DFT results

Within r²SCAN, a neutral Ag vacancy in Sn3Ag3Ge2P6 [I-43m] is found to have a vacancy-induced Δμ_tot of 0.00 μ_B.